Simulation summary

When zinc-blende ZnS (F-43m) (-2.4% [111] uniaxial strain, lateral dimensions fixed) is calculated with GW (G0W0 from PBEsol), the calculated band gap is 3.38 eV. When unstrained ZnS (cubic, F-43m) is measured, the band gap is 3.8 eV (single crystal). We ran GW (G0W0 from PBE) on Ca1 Mg2 Sb2 (P-3m1) and found that its calculated band gap is 1.46 eV.